Simulation summary

| Crystal | Theory | Result |
|---|---|---|
| (Ni, Si)-codoped Re (10-11) twin grain boundary | DFT (PBE) | GB energy -0.404 J/m^2; ideal work of adhesion 5.39 J/m^2; embrittlement energy 0.878 eV per solute; E_seg (weakest-bound solute) -0.609 eV |
| Cu Σ5(210) grain boundary co-doped with B and Zr | Our DFT code (PBE) | GB energy -0.849 J/m^2; ideal work of adhesion 3.06 J/m^2; grain-boundary expansion e_GB 1.02 Å |
| V Σ5(210) GB with Hf | Our DFT code (PBE) | GB energy 0.562 J/m^2; average segregation energy -0.770 eV per solute; embrittlement energy 0.231 eV per solute; E_seg (weakest-bound solute) -0.770 eV |
| Ag Σ5(210) with two Be | VASP (PBEsol) | GB energy -0.106 J/m^2; ideal work of adhesion 2.42 J/m^2; grain-boundary expansion e_GB 0.552 Å |
| (Hf, Ni)-codoped Ru (10-11) twin grain boundary | Our DFT code (PBE) | GB energy -0.345 J/m^2; ideal work of adhesion 5.05 J/m^2; embrittlement energy 0.354 eV per solute |
| Σ5(310) V GB with two segregated C atoms | VASP (PBEsol) | GB energy -0.998 J/m^2; average segregation energy -1.82 eV per solute; embrittlement energy -1.26 eV per solute |
| Ru Σ7(21-30) grain boundary with two B atoms | VASP (PBEsol) | GB energy -0.609 J/m^2; embrittlement energy -0.194 eV per solute; grain-boundary expansion e_GB 0.434 Å |
| palladium Σ = 11 (113) coincidence-site-lattice boundary containing germanium | DFT (PBE) | GB energy 0.227 J/m^2; average segregation energy -0.204 eV per solute; E_seg (weakest-bound solute) -0.204 eV; grain-boundary expansion e_GB 0.516 Å |
| silver Σ = 11 (113) coincidence-site-lattice boundary containing tin | VASP (PBEsol) | GB energy 0.247 J/m^2; ideal work of adhesion 1.86 J/m^2; E_seg (weakest-bound solute) -0.012 eV; grain-boundary expansion e_GB 0.625 Å |
| palladium Σ = 11 (113) coincidence-site-lattice boundary containing nitrogen | Our DFT code (PBE) | GB energy 0.095 J/m^2; average segregation energy -0.511 eV per solute; E_seg (weakest-bound solute) -0.511 eV; grain-boundary expansion e_GB 0.305 Å |
| Zr Σ7(21-30) grain boundary with two Si atoms | Our DFT code (PBE) | GB energy -0.302 J/m^2; average segregation energy -1.16 eV per solute; grain-boundary expansion e_GB 0.508 Å |
| Al Σ5(310) grain boundary co-doped with Mg and Pd | Our DFT code (PBE) | GB energy -0.062 J/m^2; ideal work of adhesion 1.84 J/m^2; average segregation energy -0.442 eV per solute |
| Ni Σ5(310) GB with Cl | DFT (PBE) | GB energy -0.274 J/m^2; average segregation energy -1.89 eV per solute; embrittlement energy 2.89 eV per solute; E_seg (weakest-bound solute) -1.89 eV |
| Au Σ5(310) GB with Ca | VASP (PBEsol) | GB energy -0.244 J/m^2; ideal work of adhesion 2.38 J/m^2; average segregation energy -1.29 eV per solute; E_seg (weakest-bound solute) -1.29 eV |
| Fe Σ5(210) grain boundary co-doped with S and Y | VASP (PBEsol) | GB energy -1.85 J/m^2; average segregation energy -2.00 eV per solute; grain-boundary expansion e_GB 1.91 Å |
| Ag Σ5(310) GB with B | VASP (PBEsol) | GB energy 0.421 J/m^2; ideal work of adhesion 2.07 J/m^2; E_seg (weakest-bound solute) -0.353 eV; grain-boundary expansion e_GB 0.597 Å |
| Rh Σ5(310) grain boundary co-doped with B and Zr | DFT (PBE) | GB energy -0.064 J/m^2; average segregation energy -1.06 eV per solute; E_seg (weakest-bound solute) -0.707 eV; grain-boundary expansion e_GB 1.23 Å |
| Σ5(310) Ta GB with two segregated B atoms | DFT (PBE) | GB energy -1.09 J/m^2; ideal work of adhesion 5.08 J/m^2; embrittlement energy -1.74 eV per solute; E_seg (weakest-bound solute) -2.74 eV |
| Al Σ5(310) with Y | Our DFT code (PBE) | GB energy -0.378 J/m^2; ideal work of adhesion 1.98 J/m^2; E_seg (weakest-bound solute) -1.39 eV; grain-boundary expansion e_GB 1.15 Å |
| palladium Σ = 11 (113) coincidence-site-lattice boundary containing boron | VASP (PBEsol) | GB energy 0.078 J/m^2; embrittlement energy -0.350 eV per solute; E_seg (weakest-bound solute) -0.681 eV; grain-boundary expansion e_GB 0.261 Å |
| Al Σ5(210) with two Co | DFT (PBE) | GB energy -0.479 J/m^2; ideal work of adhesion 2.05 J/m^2; average segregation energy -1.16 eV per solute; E_seg (weakest-bound solute) -1.32 eV |
| W Σ5(210) with two C | VASP (PBEsol) | GB energy -1.99 J/m^2; ideal work of adhesion 5.63 J/m^2; grain-boundary expansion e_GB 0.557 Å |
| Cu Σ5(210) grain boundary co-doped with B and Ta | DFT (PBE) | GB energy -0.850 J/m^2; ideal work of adhesion 3.05 J/m^2; E_seg (weakest-bound solute) -1.92 eV; grain-boundary expansion e_GB 0.942 Å |
| W Σ5(310) with two B | DFT (PBE) | GB energy -2.16 J/m^2; ideal work of adhesion 6.12 J/m^2; E_seg (weakest-bound solute) -4.31 eV; grain-boundary expansion e_GB 0.463 Å |
| Zr Σ7(21-30) with two Ni | DFT (PBE) | GB energy -0.598 J/m^2; average segregation energy -1.61 eV per solute; E_seg (weakest-bound solute) -1.81 eV |
| Σ11(113) boundary in aluminum decorated with two atoms of nickel | Our DFT code (PBE) | GB energy 0.058 J/m^2; ideal work of adhesion 1.74 J/m^2; grain-boundary expansion e_GB 0.609 Å |
| Cu Σ5(310) GB with Ta | DFT (PBE) | GB energy -0.110 J/m^2; average segregation energy -1.28 eV per solute; embrittlement energy -0.813 eV per solute; E_seg (weakest-bound solute) -1.28 eV |
| V Σ3(112) grain boundary with two B atoms | Our DFT code (PBE) | GB energy -1.72 J/m^2; average segregation energy -1.28 eV per solute; embrittlement energy 0.127 eV per solute |
| Al Σ5(210) grain boundary co-doped with H and Sc | Our DFT code (PBE) | GB energy 0.001 J/m^2; average segregation energy -0.590 eV per solute; grain-boundary expansion e_GB 1.06 Å |
| Cu Σ5(310) grain boundary co-doped with B and Ti | Our DFT code (PBE) | GB energy -0.924 J/m^2; ideal work of adhesion 3.25 J/m^2; grain-boundary expansion e_GB 1.12 Å |
| Au Σ5(310) grain boundary co-doped with Bi and S | DFT (PBE) | GB energy -0.672 J/m^2; ideal work of adhesion 0.681 J/m^2; E_seg (weakest-bound solute) -0.713 eV; grain-boundary expansion e_GB 2.47 Å |
| Ta Σ5(210) grain boundary co-doped with B and Be | VASP (PBEsol) | GB energy -1.08 J/m^2; embrittlement energy -0.844 eV per solute; grain-boundary expansion e_GB 0.873 Å |